First-principles data

| crystal | symmetry | case | functional | remark | Ge 2p binding energy shift relative to defect-free bulk in the initial-state approximation (single atom 6.1 Å from the defect centre) [eV] |
|---|---|---|---|---|---|
| diamond-cubic Ge | Fd-3m | S on Ge's site next to interstitial F, at the measured lattice, charge +1 | r2SCAN | such values missed their lab check; one k-point can split like atoms by about 0.3 eV | 0.26 |